r2SCAN predicts that a neutral N vacancy defect (next to 3 Mg and 3 Nb) in rhombohedral Mg₄N₈Nb₃Zr (R3̄m) (32-atom cell) has an average outward breathing displacement of the defect's nearest neighbours of 0.051 Å and a displacement d_max of the most displaced host atom of 0.076 Å. r2SCAN gives a neutral Ca vacancy defect in tetragonal CaO₄S (I4₁/a) (24-atom cell) an average outward breathing displacement of the defect's nearest neighbours of 0.050 Å and a displacement d_max of the most displaced host atom of 0.219 Å. r2SCAN gives a neutral In vacancy defect in triclinic GaInTe₃ (P1) (30-atom cell) an average outward breathing displacement of the defect's nearest neighbours of -0.361 Å and a displacement d_max of the most displaced host atom of 0.905 Å. r2SCAN predicts that a neutral Al vacancy defect (next to 2 As and 2 P) in monoclinic Al₂As₃Ga₂P (Cm) (32-atom cell) has an average outward breathing displacement of the defect's nearest neighbours of -0.062 Å and a displacement d_max of the most displaced host atom of 0.111 Å. r2SCAN gives a neutral Ti-on-Ta antisite in Ti2TaAg3Al6 (I4mm) (48-atom cell) an average outward breathing displacement of the defect's nearest neighbours of -0.003 Å and a displacement d_max of the most displaced host atom of 0.033 Å. PBEsol gives a neutral La vacancy defect in monoclinic LaNbO₄ (P2/c) (24-atom cell) an average outward breathing displacement of the defect's nearest neighbours of 0.151 Å and a displacement d_max of the most displaced host atom of 0.298 Å. r2SCAN predicts that a neutral In-on-P antisite (next to 4 Ga) in InGa3P3Sb (Pm) (32-atom cell) has an average outward breathing displacement of the defect's nearest neighbours of 0.178 Å and a displacement d_max of the most displaced host atom of 0.276 Å. r2SCAN predicts that a neutral O vacancy defect (next to 1 Ge and 2 Hf) in monoclinic GeHf₂O₈Sn (C2/m) (36-atom cell) has an average outward breathing displacement of the defect's nearest neighbours of -0.107 Å and a displacement d_max of the most displaced host atom of 0.632 Å. r2SCAN gives neutral antisite C on the N sublattice (site 2 of 3) in trigonal C₃HfN₃Nb₅ (P3m1) (48-atom cell) an average outward breathing displacement of the defect's nearest neighbours of -0.013 Å and a displacement d_max of the most displaced host atom of 0.020 Å. r2SCAN gives a neutral Rh vacancy defect in orthorhombic AgRhS₄Sn (Imma) (28-atom cell) an average outward breathing displacement of the defect's nearest neighbours of 0.140 Å and a displacement d_max of the most displaced host atom of 0.157 Å. r2SCAN predicts that a neutral Zr vacancy (site 1 of 3) in Zr8NO3 (C2/m) (36-atom cell) has an average outward breathing displacement of the defect's nearest neighbours of 0.137 Å and a displacement d_max of the most displaced host atom of 0.169 Å. r2SCAN predicts that a neutral Cr vacancy defect in orthorhombic Cr₂GaSe₈V₂ (Imm2) (26-atom cell) has an average outward breathing displacement of the defect's nearest neighbours of 0.023 Å and a displacement d_max of the most displaced host atom of 0.183 Å. r2SCAN predicts that a neutral Mn vacancy defect (site 3 of 3) in monoclinic Mn₃O₈Te (P2) (24-atom cell) has an average outward breathing displacement of the defect's nearest neighbours of 0.151 Å and a displacement d_max of the most displaced host atom of 0.185 Å. r2SCAN predicts that a neutral Br vacancy defect (next to 2 K, 3 Rb and 1 Tl) in monoclinic Br₄KRb₂Tl (P2/m) (32-atom cell) has an average outward breathing displacement of the defect's nearest neighbours of -0.046 Å and a displacement d_max of the most displaced host atom of 0.485 Å. r2SCAN gives a neutral B vacancy defect (site 2 of 2) in orthorhombic B₃Ga₂P₅ (Imm2) (30-atom cell) an average outward breathing displacement of the defect's nearest neighbours of -0.060 Å and a displacement d_max of the most displaced host atom of 0.316 Å. r2SCAN predicts that a neutral Ag vacancy in AgAu3Cu2Sn2 (Pm) (32-atom cell) has an average outward breathing displacement of the defect's nearest neighbours of -0.123 Å and a displacement d_max of the most displaced host atom of 0.347 Å. r2SCAN gives a neutral Ti vacancy defect in cubic RhRuTi₂ (Fm3̄m) (32-atom cell) an average outward breathing displacement of the defect's nearest neighbours of 0.013 Å and a displacement d_max of the most displaced host atom of 0.094 Å. r2SCAN predicts that a neutral Ag-on-Se antisite in Ag3AsSe4 (P-43m) (32-atom cell) has an average outward breathing displacement of the defect's nearest neighbours of 0.260 Å and a displacement d_max of the most displaced host atom of 0.409 Å. r2SCAN predicts that a neutral Ti vacancy in CsTiTe2 (C2/c) (32-atom cell) has an average outward breathing displacement of the defect's nearest neighbours of 0.080 Å and a displacement d_max of the most displaced host atom of 0.262 Å. r2SCAN predicts that a neutral N vacancy defect (site 1 of 3) in rhombohedral N₃Zr₄ (R3m) (28-atom cell) has an average outward breathing displacement of the defect's nearest neighbours of 0.044 Å and a displacement d_max of the most displaced host atom of 0.078 Å. r2SCAN predicts that a neutral Rh vacancy defect (14-fold site) in tetragonal Ga₄Rh₅Ta (P4/mmm) (40-atom cell) has an average outward breathing displacement of the defect's nearest neighbours of -0.032 Å and a displacement d_max of the most displaced host atom of 0.075 Å. r2SCAN gives a neutral Ni vacancy defect in tetragonal Ag₂NiZn₅ (I4/mmm) (32-atom cell) an average outward breathing displacement of the defect's nearest neighbours of 0.003 Å and a displacement d_max of the most displaced host atom of 0.102 Å. r2SCAN predicts that a neutral Al vacancy (3-fold site) in Ba4SrGaAl5 (P-6m2) (33-atom cell) has an average outward breathing displacement of the defect's nearest neighbours of -0.072 Å and a displacement d_max of the most displaced host atom of 0.139 Å. r²SCAN+rVV10 gives a neutral Mo vacancy (site 2 of 3) in WMo3Se5Te3 (Pm) (24-atom cell) an average outward breathing displacement of the defect's nearest neighbours of -0.035 Å and a displacement d_max of the most displaced host atom of 0.376 Å. r2SCAN predicts that a neutral Rh vacancy defect (site 1 of 2) in tetragonal MgRh₆W (P4/mmm) (32-atom cell) has an average outward breathing displacement of the defect's nearest neighbours of -0.020 Å and a displacement d_max of the most displaced host atom of 0.038 Å. r2SCAN predicts that a neutral Sn vacancy defect (6-fold site) in trigonal CuSnZr (P31m) (27-atom cell) has an average outward breathing displacement of the defect's nearest neighbours of -0.112 Å and a displacement d_max of the most displaced host atom of 0.999 Å. r2SCAN predicts that neutral antisite Al on the B sublattice in monoclinic Al₂BInP₄ (Cm) (32-atom cell) has an average outward breathing displacement of the defect's nearest neighbours of 0.233 Å and a displacement d_max of the most displaced host atom of 0.285 Å. r2SCAN predicts that a neutral Sn vacancy defect (12-fold site) in monoclinic Sn₄V₆Zr (C2/m) (33-atom cell) has an average outward breathing displacement of the defect's nearest neighbours of -0.002 Å and a displacement d_max of the most displaced host atom of 0.174 Å. r2SCAN predicts that a neutral Sr vacancy defect (next to 4 Pd, 6 Sr and 3 Zn) in orthorhombic PdSr₄Zn₃ (Pmm2) (32-atom cell) has an average outward breathing displacement of the defect's nearest neighbours of -0.070 Å and a displacement d_max of the most displaced host atom of 0.345 Å. r2SCAN gives a neutral Pb vacancy defect in triclinic PbS₂Sn (P1̄) (32-atom cell) an average outward breathing displacement of the defect's nearest neighbours of 0.137 Å. r2SCAN predicts that a neutral Nb vacancy defect (site 1 of 4) in triclinic ordered NbAs₀.₅P₀.₅ (P1) (24-atom cell) has an average outward breathing displacement of the defect's nearest neighbours of -0.015 Å and a displacement d_max of the most displaced host atom of 0.064 Å. r2SCAN predicts that neutral antisite N on the C sublattice in rhombohedral C₂N₂TaZr₃ (R3̄m) (32-atom cell) has an average outward breathing displacement of the defect's nearest neighbours of 0.028 Å and a displacement d_max of the most displaced host atom of 0.042 Å.